Simulation summary

| crystal | symmetry | case | method | electron affinity [eV] |
|---|---|---|---|---|
| Lu2Si2O7 | C2/m | (110) surface, 5.3 Å film | PBEsol | 2.86 |